DFT results

compound  space group  theory  remark  energy relative to the rocksalt structure [meV/atom]
zincblende SrO  -  AM05  -  152.2
BaO  P42/mnm  WC  doubtful: it includes the strain energy of another functional's geometry  73.90